When S on the C site (site 1 of 4) in monoclinic CSi2 in Cm, #8 (sublattice concentration 1/12) is calculated with r2SCAN meta-GGA, the lattice constant a is 14.64 Å, the lattice constant b is 3.433 Å, the lattice constant c is 7.238 Å, the mean distance from the doped site to its 2 nearest neighbours is 1.788 Å and the change in volume per atom is 3.459 %.
When Fe on the Nb site in tetragonal niobium oxide Nb4O5 in P42/nmc, #137 (sublattice concentration 1/16) is calculated with r2SCAN meta-GGA, the lattice constant a is 6.631 Å, the lattice constant c is 4.834 Å, the mean distance from the doped site to its 5 nearest neighbours is 2.188 Å and the change in volume per atom is -0.427 %.
When tetragonal ordered Cs0.5Rb0.5HCl2 in I422, #97 is calculated with HSE06 hybrid DFT, the lattice constant a is 7.313 Å, the lattice constant c is 8.806 Å, the density is 2.554 g/cm³, the mean distance to the nearest neighbour is 2.052 Å and the shortest distance between two atoms is 1.553 Å.
When Ta on the Sn site (site 1 of 2) in triclinic zirconium tin sulfide ZrSnS4 in P1, #1 (sublattice concentration 1/4) is calculated with r2SCAN+D3(BJ), the lattice constant a is 3.661 Å, the lattice constant b is 6.370 Å, the lattice constant c is 12.36 Å, the mean distance from the doped site to its 6 nearest neighbours is 2.468 Å and the change in volume per atom is -1.294 %.
We ran r2SCAN meta-GGA on cubic chromium aluminum telluride Cr4AlTe8 in F-43m, #216 and found that its lattice constant a is 11.32 Å.
We ran r2SCAN meta-GGA on Zn substituting for Si in HfSiO4 in I41/amd (1 in 8) and found that its lattice constant a is 6.595 Å, its lattice constant c is 6.038 Å, its mean distance from the doped site to its 4 nearest neighbours is 1.821 Å and its change in volume per atom is 1.517 %.
We ran r2SCAN meta-GGA on Ni on the Al site (11-fold site) in epsilon-Al8Fe5 (sublattice concentration 1/16) and found that its lattice constant a is 8.770 Å, its mean distance from the doped site to its 11 nearest neighbours is 2.577 Å and its change in volume per atom is -0.252 %.
When monoclinic NiZn13 intermetallic in C2/m, #12 is calculated with r2SCAN meta-GGA, the lattice constant a is 10.70 Å, the lattice constant b is 7.377 Å, the lattice constant c is 5.013 Å, the density is 7.783 g/cm³, the mean distance to the nearest neighbour is 2.525 Å and the β of the conventional cell is 101.4 °.
Experiment gives Hf (P63/mmc) a = 3.195, c = 5.051 Å (α). We ran r2SCAN meta-GGA on hcp Hf in P63/mmc, #194 and found that its lattice constant a is 3.195 Å and its lattice constant c is 5.031 Å.
When As on the C site in tetragonal C2SiTi in P-4m2, #115 (sublattice concentration 1/16) is calculated with r2SCAN meta-GGA, the lattice constant a is 3.223 Å, the lattice constant c is 4.702 Å, the mean distance from the doped site to its 4 nearest neighbours is 2.362 Å and the change in volume per atom is 4.027 %.
We ran r2SCAN meta-GGA on Cs2SrSn2Se4 in C2/m and found that its lattice constant a is 18.44 Å, its lattice constant b is 4.279 Å, its lattice constant c is 9.165 Å, its density is 4.700 g/cm³, its mean distance to the nearest neighbour is 2.932 Å and its β of the conventional cell is 117.6 °.
We ran r2SCAN meta-GGA on tetragonal magnesium rhodium gallium boride Mg2Rh5GaB2 in P4/mbm, #127 and found that its lattice constant a is 9.337 Å and its lattice constant c is 2.909 Å.
When rhombohedral ClF2K in R-3m, #166 is calculated with HSE06 hybrid DFT, the lattice constant a is 4.338 Å, the lattice constant c is 17.34 Å, the density is 1.984 g/cm³, the mean distance to the nearest neighbour is 2.065 Å and the shortest distance between two atoms is 1.849 Å.
We ran r2SCAN meta-GGA on tetragonal Pt4NiAu intermetallic in P4/mmm, #123 and found that its lattice constant a is 2.773 Å and its lattice constant c is 11.65 Å.
When In on the Al site in cubic rhodium aluminum boride Rh6Al2B in Fm-3m, #225 (sublattice concentration 1/8) is calculated with r2SCAN meta-GGA, the lattice constant a is 7.832 Å, the mean distance from the doped site to its 12 nearest neighbours is 2.827 Å and the change in volume per atom is 1.034 %.
When As on the O site in scheelite-type CaMoO4 in I41/a, #88 (sublattice concentration 1/16) is calculated with HSE06 hybrid DFT, the lattice constant a is 5.496 Å, the lattice constant c is 11.85 Å, the mean distance from the doped site to its nearest neighbour is 2.333 Å and the change in volume per atom is 12.58 %.
When orthorhombic Ca2In3 intermetallic in Fdd2, #43 is calculated with r2SCAN meta-GGA, the lattice constant a is 11.01 Å, the lattice constant b is 16.02 Å, the lattice constant c is 6.418 Å, the density is 4.981 g/cm³, the mean distance to the nearest neighbour is 3.076 Å and the shortest distance between two atoms is 2.961 Å.
When vanadium on the Sn site in stannite-type CdCu2S4Sn (sublattice concentration 1/4) is calculated with r2SCAN meta-GGA, the lattice constant a is 5.562 Å, the lattice constant c is 10.77 Å, the mean distance from the doped site to its 4 nearest neighbours is 2.260 Å and the change in volume per atom is -1.848 %.
When Li on the Ni site (next to 4 Ni and 8 Pt) in monoclinic CrPt4Ni3 intermetallic in C2/m, #12 (sublattice concentration 1/12) is calculated with r2SCAN meta-GGA, the lattice constant a is 5.419 Å, the lattice constant b is 5.419 Å, the lattice constant c is 7.787 Å, the mean distance from the doped site to its 12 nearest neighbours is 2.671 Å and the change in volume per atom is 0.041 %.
We ran HSE06 hybrid DFT on Re on the Al site (4-fold site) in theta-Al2O3 (6.25% Re doping) and found that its lattice constant a is 11.55 Å, its lattice constant b is 2.902 Å, its lattice constant c is 5.817 Å, its mean distance from the doped site to its 4 nearest neighbours is 2.015 Å and its change in volume per atom is 0.640 %.
When orthorhombic ordered In0.5Ga0.5As0.5Sb0.5 in I212121, #24 is calculated with DFT (PBEsol), the lattice constant a is 6.101 Å, the lattice constant b is 6.105 Å and the lattice constant c is 12.14 Å.
We ran r2SCAN+D3(BJ) on monoclinic Mo3S7TeV in Pm, #6 and found that its lattice constant a is 5.561 Å, its lattice constant b is 3.216 Å and its lattice constant c is 12.42 Å.
When rhombohedral magnesium bismuth oxide MgBiO3 in R-3, #148 is calculated with r2SCAN meta-GGA, the lattice constant a is 5.568 Å and the lattice constant c is 15.05 Å.
When Cd on the Ga site (site 1 of 3) in trigonal ordered Sc0.25In0.375Ga0.375N in P3m1, #156 (sublattice concentration 1/12) is calculated with r2SCAN meta-GGA, the lattice constant a is 3.414 Å, the lattice constant c is 21.93 Å, the mean distance from the doped site to its 4 nearest neighbours is 2.225 Å and the change in volume per atom is 1.008 %.
We ran r2SCAN meta-GGA on Cd substituting for Au in Hf3Au2Al in Fd-3m (1 in 8) and found that its lattice constant a is 12.27 Å, its mean distance from the doped site to its 12 nearest neighbours is 2.916 Å and its change in volume per atom is 0.769 %.
When rhombohedral thallium copper bismuth chloride TlCu2BiCl6 in R-3, #148 is calculated with r2SCAN meta-GGA, the lattice constant a is 6.909 Å and the lattice constant c is 21.45 Å.
When Sb on the Pd site (site 2 of 2) in orthorhombic Pd2Al intermetallic in Pnma, #62 (sublattice concentration 1/16) is calculated with r2SCAN meta-GGA, the lattice constant a is 5.490 Å, the lattice constant b is 4.080 Å, the lattice constant c is 7.898 Å, the mean distance from the doped site to its 13 nearest neighbours is 2.870 Å and the change in volume per atom is 2.843 %.
When tetragonal calcium ruthenium nickel silicide CaRuNiSi2 in I-4m2, #119 is calculated with r2SCAN meta-GGA, the lattice constant a is 3.973 Å, the lattice constant c is 10.07 Å, the density is 5.345 g/cm³, the mean distance to the nearest neighbour is 2.487 Å and the shortest distance between two atoms is 2.336 Å.
We ran r2SCAN meta-GGA on Y on the Hf site in rhombohedral CHf2Sn in R-3m, #166 (sublattice concentration 1/14) and found that its lattice constant a is 3.372 Å, its lattice constant c is 21.70 Å, its mean distance from the doped site to its 3 nearest neighbours is 2.477 Å and its change in volume per atom is 1.552 %.
When Cu substituting for Mn in MnFe3Co3Pt in P4mm (1 in 4) is calculated with DFT (PBEsol) (remark: not the ground state), the lattice constant a is 3.570 Å, the lattice constant c is 7.276 Å, the mean distance from the doped site to its 12 nearest neighbours is 2.583 Å and the change in volume per atom is -0.093 %.
When monoclinic Sr5Zn6 intermetallic in C2/m, #12 is calculated with r2SCAN meta-GGA, the lattice constant a is 4.577 Å, the lattice constant b is 31.60 Å and the lattice constant c is 4.523 Å.
We ran r2SCAN meta-GGA on orthorhombic yttrium tantalum nitride YTaN2 in Pnma, #62 and found that its lattice constant a is 5.651 Å, its lattice constant b is 3.227 Å, its lattice constant c is 11.00 Å, its density is 9.862 g/cm³, its mean distance to the nearest neighbour is 2.170 Å and its shortest distance between two atoms is 2.019 Å.